Formula  Symmetry  Method  Result  measured
barium monoferrite (BaFe2S4)  I4/m  DFT-r2SCAN  electron density-of-states effective mass 6.90 m0; lightest principal electron mass 2.97 m0; heaviest principal electron mass 3.05 m0; vertical energy gap from the conduction band edge to the next band up 0.10 eV; m*<sub>DOS</sub>,h 6.78 m0; minimum eigenvalue of the hole effective-mass tensor 0.77 m0  -
Cd<sub>2</sub>SbI  Pna2<sub>1</sub>  r²SCAN+rVV10  electron density-of-states effective mass 0.12 m0; lightest principal electron mass 0.11 m0; heaviest principal electron mass 0.13 m0; vertical energy gap from the conduction band edge to the next band up 0.77 eV; m*<sub>DOS</sub>,h 1.99 m0; minimum eigenvalue of the hole effective-mass tensor 0.48 m0  -
Cd<sub>3</sub>Se<sub>2</sub>Br<sub>2</sub>  P-4m2  r²SCAN+D4  electron density-of-states effective mass 0.20 m0; minimum CB to CB+1 separation ΔE<sub>min</sub> around the CBM 1.88 eV; lightest principal electron mass 0.19 m0; heaviest principal electron mass 0.24 m0; vertical energy gap from the conduction band edge to the next band up 2.00 eV; m*<sub>DOS</sub>,h 2.51 m0  -
YGaGeO<sub>5</sub>  Pbam  DFT-r2SCAN  electron density-of-states effective mass 0.38 m0; lightest principal electron mass 0.36 m0; heaviest principal electron mass 0.42 m0; vertical energy gap from the conduction band edge to the next band up 1.03 eV; m*<sub>DOS</sub>,h 12.87 m0; minimum eigenvalue of the hole effective-mass tensor 4.71 m0  -
SiS<sub>2</sub>  P-4m2  DFT-r2SCAN  electron density-of-states effective mass 0.95 m0; lightest principal electron mass 0.31 m0; heaviest principal electron mass 10.47 m0; vertical energy gap from the conduction band edge to the next band up 0.50 eV; m*<sub>DOS</sub>,h 5.06 m0; minimum eigenvalue of the hole effective-mass tensor 0.65 m0  -
MgIn<sub>2</sub>Te<sub>3</sub>I<sub>2</sub>  P3m1  r²SCAN+rVV10  electron density-of-states effective mass 1.41 m0; lightest principal electron mass 0.40 m0; heaviest principal electron mass 2.48 m0; vertical energy gap from the conduction band edge to the next band up 0.45 eV; m*<sub>DOS</sub>,h 4.06 m0; minimum eigenvalue of the hole effective-mass tensor 0.41 m0  -
Lu<sub>2</sub>O<sub>2</sub>ICl  P4mm  DFT-r2SCAN  electron density-of-states effective mass 0.50 m0; lightest principal electron mass 0.47 m0; heaviest principal electron mass 0.62 m0; vertical energy gap from the conduction band edge to the next band up 0.86 eV; m*<sub>DOS</sub>,h 3.71 m0; minimum eigenvalue of the hole effective-mass tensor 0.47 m0  -
Lu<sub>2</sub>O<sub>2</sub>IBr  P4/nmm  DFT-r2SCAN  electron density-of-states effective mass 3.91 m0; lightest principal electron mass 1.38 m0; vertical energy gap from the conduction band edge to the next band up 0.00 eV; m*<sub>DOS</sub>,h 4.13 m0; minimum eigenvalue of the hole effective-mass tensor 0.46 m0; vertical energy spacing from the valence band edge to the next band below 0.06 eV  -
Bi<sub>2</sub>SiO<sub>5</sub>  Cmcm  DFT-r2SCAN  electron density-of-states effective mass 0.86 m0; lightest principal electron mass 0.38 m0; heaviest principal electron mass 4.72 m0; vertical energy gap from the conduction band edge to the next band up 1.03 eV; m*<sub>DOS</sub>,h 2.84 m0; minimum eigenvalue of the hole effective-mass tensor 0.71 m0  -
MgSnN<sub>2</sub>  Pna2<sub>1</sub>  DFT-r2SCAN  electron density-of-states effective mass 0.19 m0; lightest principal electron mass 0.18 m0; heaviest principal electron mass 0.20 m0; vertical energy gap from the conduction band edge to the next band up 2.56 eV; m*<sub>DOS</sub>,h 1.64 m0; minimum eigenvalue of the hole effective-mass tensor 0.50 m0  -
CaMn<sub>5</sub>As<sub>4</sub>  C2/m  DFT-r2SCAN  electron density-of-states effective mass 1.58 m0; lightest principal electron mass 0.50 m0; heaviest principal electron mass 2.36 m0; vertical energy gap from the conduction band edge to the next band up 0.05 eV; m*<sub>DOS</sub>,h 0.59 m0; minimum eigenvalue of the hole effective-mass tensor 0.23 m0  -
β-Cu<sub>2</sub>HgI<sub>4</sub>  -  r²SCAN+rVV10  electron density-of-states effective mass 0.25 m0; lightest principal electron mass 0.24 m0; heaviest principal electron mass 0.40 m0; vertical energy gap from the conduction band edge to the next band up 2.10 eV; m*<sub>DOS</sub>,h 2.60 m0; minimum eigenvalue of the hole effective-mass tensor 0.99 m0  -
T2-MgAl<sub>2</sub>C<sub>2</sub>  -  r²SCAN+rVV10  electron density-of-states effective mass 1.27 m0; lightest principal electron mass 0.35 m0; heaviest principal electron mass 0.47 m0; vertical energy gap from the conduction band edge to the next band up 2.19 eV; m*<sub>DOS</sub>,h 3.18 m0; minimum eigenvalue of the hole effective-mass tensor 0.28 m0  -
Be<sub>2</sub>P<sub>2</sub>Se<sub>6</sub>  R-3  r²SCAN+rVV10  electron density-of-states effective mass 2.47 m0; lightest principal electron mass 0.32 m0; vertical energy gap from the conduction band edge to the next band up 0.34 eV; m*<sub>DOS</sub>,h 2.85 m0; minimum eigenvalue of the hole effective-mass tensor 0.38 m0; vertical energy spacing from the valence band edge to the next band below 0.81 eV  -
NaTaO2  P63/mmc  DFT-r2SCAN  electron density-of-states effective mass 4.15 m0; lightest principal electron mass 0.80 m0; heaviest principal electron mass 2.04 m0; vertical energy gap from the conduction band edge to the next band up 0.50 eV; m*<sub>DOS</sub>,h 0.71 m0; minimum eigenvalue of the hole effective-mass tensor 0.63 m0  -
MgGeAs2  I-42d  r²SCAN+rVV10  electron density-of-states effective mass 0.11 m0; lightest principal electron mass 0.11 m0; heaviest principal electron mass 0.13 m0; vertical energy gap from the conduction band edge to the next band up 0.29 eV; m*<sub>DOS</sub>,h 0.37 m0; minimum eigenvalue of the hole effective-mass tensor 0.23 m0  -
TlCrO<sub>3</sub>  R3c  r²SCAN+U+rVV10  electron density-of-states effective mass 0.41 m0; minimum CB to CB+1 separation ΔE<sub>min</sub> around the CBM 1.24 eV; lightest principal electron mass 0.42 m0; heaviest principal electron mass 0.43 m0; vertical energy gap from the conduction band edge to the next band up 1.33 eV; m*<sub>DOS</sub>,h 11.35 m0  -
Na2Pb2O3  I213  DFT-r2SCAN  electron density-of-states effective mass 1.43 m0; lightest principal electron mass 0.39 m0; heaviest principal electron mass 0.39 m0; vertical energy gap from the conduction band edge to the next band up 1.00 eV; m*<sub>DOS</sub>,h 0.22 m0; minimum eigenvalue of the hole effective-mass tensor 0.23 m0  -
Cs<sub>2</sub>P<sub>3</sub>  Fmmm  DFT-r2SCAN  electron density-of-states effective mass 0.844 m0; lightest principal electron mass 0.37 m0; heaviest principal electron mass 2.02 m0; vertical energy gap from the conduction band edge to the next band up 0.54 eV; m*<sub>DOS</sub>,h 1.066 m0; minimum eigenvalue of the hole effective-mass tensor 0.62 m0  -
NaCl-type BaO  -  DFT-r2SCAN  electron density-of-states effective mass 1.19 m0; lightest principal electron mass 0.51 m0; heaviest principal electron mass 0.51 m0; vertical energy gap from the conduction band edge to the next band up 4.23 eV; m*<sub>DOS</sub>,h 3.82 m0; minimum eigenvalue of the hole effective-mass tensor 1.05 m0  BaO (phase not stated): electron mass 0.59 m_e (600 K, Hall mobility)
tetragonal PbTiO<sub>3</sub>  -  DFT-r2SCAN  electron density-of-states effective mass 3.27 m0; lightest principal electron mass 0.69 m0; vertical energy gap from the conduction band edge to the next band up 1.01 eV; m*<sub>DOS</sub>,h 0.97 m0; minimum eigenvalue of the hole effective-mass tensor 0.46 m0; largest principal effective mass of holes 1.08 m0  -
SbSiTe3  R-3  DFT-r2SCAN  electron density-of-states effective mass 0.15 m0; r2SCAN conduction-band effective mass in the lightest direction 0.13 m0; m<sub>e</sub>* (r2SCAN, heaviest direction) 0.30 m0; vertical energy gap from the conduction band edge to the next band up 0.51 eV; m*<sub>DOS</sub>,h 0.57 m0; minimum eigenvalue of the hole effective-mass tensor 0.28 m0  -
BaAg<sub>2</sub>Se<sub>2</sub>  I4<sub>1</sub>/amd  r²SCAN+rVV10  electron density-of-states effective mass 0.75 m0; lightest principal electron mass 0.21 m0; heaviest principal electron mass 0.86 m0; vertical energy gap from the conduction band edge to the next band up 0.28 eV; m*<sub>DOS</sub>,h 1.78 m0; minimum eigenvalue of the hole effective-mass tensor 0.55 m0  -
RbSb  P2<sub>1</sub>2<sub>1</sub>2<sub>1</sub>  r²SCAN+rVV10  electron density-of-states effective mass 0.53 m0; lightest principal electron mass 0.25 m0; heaviest principal electron mass 1.13 m0; vertical energy gap from the conduction band edge to the next band up 0.59 eV; m*<sub>DOS</sub>,h 1.63 m0; minimum eigenvalue of the hole effective-mass tensor 0.42 m0  -